Simulation summary

Q: What does r²SCAN+rVV10 with HSE06 band edges give for As_{i} in InAlAs2 (R3m, #160) (in the growth limit that most favours this defect)?
A: The formation energy with the Fermi level at midgap is 2.74 eV.

Task: estimate the DFT (r2SCAN) result for a random substitutional alloy of ScVxP1−xO4 (x = 0.75) (I4_1/amd, #141).
Answer: heat of mixing 3.0 meV atom⁻¹, alloy interaction parameter 0.095 eV per shared site, density 3.76 g/cm3 and departure of the cell volume from Vegard's law (positive if larger) 0.0 %

Q: What does r²SCAN+rVV10 give for SnAsSe3 (P6_3mc, #186)?
A: The Fermi-level DOS including spin-orbit effects is 0.51 per eV per atom.

Q: What does hybrid DFT (HSE06) give for BaIn2Se4 (010) (Fddd, #70) (Se-terminated, with 2 Ba beneath, from the bulk band edges)?
A: The E_vac − E_VBM is 5.4 eV.